Crystal & Space group & Case & Theory & Remark & Result & measured \\
\hline
HfZr2Ni4Ge2Si2 & Immm, orthorhombic & - & HSE06 & - & enthalpy of formation -0.87 eV per atom & - \\
Al3CoNi & P3m1, trigonal & - & r2SCAN & - & electronic DOS in a window of about ±0.2 eV centered on the Fermi energy 0.553 states/eV per atom; arithmetic mean of the Voigt and Reuss shear moduli 93.42 GPa; E_VRH 231.7 GPa; elastic stiffness c11 264.6 GPa; elastic stiffness c12 96.35 GPa; elastic stiffness c13 76.02 GPa & - \\
Bi2WO6 & Aea2, orthorhombic & +2% biaxial strain parallel to (100), zero out-of-plane strain & HSE06 & - & calculated minimum direct band gap 3.803 eV; E_strained − E_unstrained 4.222 meV per atom; average in-plane stress (tensile positive) 2.364 GPa & - \\
BaAl2O4 & P6322 & +2.4% uniaxial strain along [0001], other dimensions held & PBEsol & - & CBM effective mass 0.43 m0 & - \\
CsRbAgBi & P21/m & - & HSE06 & - & a-axis length 6.939 Å; unit cell dimension b 6.822 Å; lattice parameter c 7.546 Å; calculated density 5.186 g/cm3; average distance from each atom to its closest neighbor 3.336 Å; angle β between the conventional lattice vectors a and c 106.4 degrees & - \\
orthorhombic CsPbBr3 & Pnma, orthorhombic & under uniaxial strain of -2.4% in the [010] direction, other dimensions fixed & PBEsol & - & median photon energy of the optical transitions 5.758 eV; E_strained − E_unstrained 2.052 meV per atom; uniaxial stress (+ tensile, − compressive) -0.699 GPa & - \\
Heusler MnCo2Sb & - & - & PBEsol & - & average volume per atom 13.0 Å^3/atom & - \\
NiGe2F6 & C2/m, monoclinic & - & r2SCAN+rVV10 & doubtful: it includes the strain energy of another functional's geometry & enthalpy of formation -2.23 eV per atom & - \\
TiNbZn4 & F-43m, cubic & - & PET-MAD-S 1.6 (machine-learned potential) & - & polycrystalline longitudinal sound velocity 5.533 km s⁻¹; transverse sound velocity vt of the polycrystalline aggregate 3.166 km s⁻¹; Debye temperature derived from elastic moduli 428.1 K & - \\
C5H3BrN2O2 & P1 & at 4 GPa & r2SCAN+D3(BJ) & - & photon energy at which the absorption coefficient reaches 10 μm⁻¹ 2.273 eV; R(589 nm) 21.04 %; refractive index at 589 nm 2.692; k at 589 nm 0.082; refractive index at 193 nm 1.807; k at 193 nm 0.653 & - \\
RhNi3Al4 & P4/mmm, tetragonal & - & PET-OMat-S (machine-learned potential) & - & minimum optical phonon frequency ω_min at the Γ point (imaginary modes negative) 126.2 cm⁻¹ & - \\
Hf2FeCo & P4/mmm, tetragonal & - & SCAN & - & net spin moment 0.31 μ_B/atom & - \\
CrIBr2 & C2, monoclinic & AFM, alternating (001) planes & TASK & - & maximum site-projected spin moment 3.430 μB & - \\
RbFeF6 & R-3m, rhombohedral & ↑↑↓ & WC & - & net spin moment 0.12 μ_B/atom & - \\
TiRh7 & Fm-3m, cubic & biaxially strained by +2% in the (110) plane & PBEsol & - & average volume per atom 14.0 Å^3/atom & - \\
Zr2Fe2Ir4CoNi3Ga4 & Fmm2, orthorhombic & - & mBEEF & - & electronic DOS in a window of about ±0.4 eV centered on the Fermi energy 0.502 states/eV per atom; spin polarization near EF 4.23 %; maximum site-projected spin moment 2.998 μB & - \\
Co & Pm-3n & - & r2SCAN-L & - & net spin moment 1.71 μ_B/atom & Co (hcp, P63/mmc): saturation moment per atom = 1.715 μB (0 K) \\
Co2Pd3Ni3 & Pm, monoclinic & - & HSE06 & - & electronic DOS in a window of about ±0.2 eV centered on the Fermi energy 0.336 states/eV per atom; spin polarization near EF -29.07 %; maximum site-projected spin moment 2.449 μB & - \\
LiAgAlInS4 & I-4, tetragonal & +0.75% [001]/[100] shear strain & DD-r2SCANH & - & calculated minimum direct band gap 3.738 eV & - \\
Nb2SiSTe & P3m1 & - & LDA & - & calculated energy gap 0.00 eV & - \\
Co3Au3Sn2 & Pm, monoclinic & - & PBEsol & - & smallest first-neighbour distance of cobalt 2.553 Å; d_max from Co to its first coordination shell 3.415 Å & - \\
Cd2Sn2STe3 & P4/mmm, tetragonal & - & PET-OMAD-S (machine-learned potential) & - & minimum optical phonon frequency ω_min at the Γ point (imaginary modes negative) -92.67 cm⁻¹ & - \\
Ca2CdO3 & P-3m1 & - & r2SCAN & - & bulk elastic modulus 126 GPa & - \\
Ti2GeN & P63/mmc, hexagonal & - & SevenNet-l3i5 (machine-learned potential) & - & bulk elastic modulus 161 GPa & - \\